crystal, symmetry, case, functional, DOS near EF (about ±0.2 eV) [states/eV per atom]
rhombohedral LuHCl, R-3m, "two-dimensional structure, 3 ML", r2SCAN+D3(BJ), 0.130
LaAu2, -, "(110) film, about 8 Å thick, with Ag for the outermost Au", DFT (r2SCAN), 0.769
Sc5Sb4S, I4/mmm, "(100) surface, 8.1 Å film", HSE03, 0.346
tetragonal WV (101) surface, P4/nmm, t_film = 8.2 Å, MS-B86bl, 0.809
MoWNb2, -, "(110) thin film, approx. thickness 9 Å, Ta instead of the outermost Mo", DFT (r2SCAN), 0.835
hexagonal In2MgP2 (10-10) surface, P63/mmc, t_film = 6.8 Å, DFT (LDA), 0.823
orthorhombic NiRu4 (010) surface, Immm, t_film = 3.7 Å, DFT (LDA), 1.818
MgRuGa, -, "(100) film, about 10 Å thick (on the ordered crystal's own axes)", N12, 0.592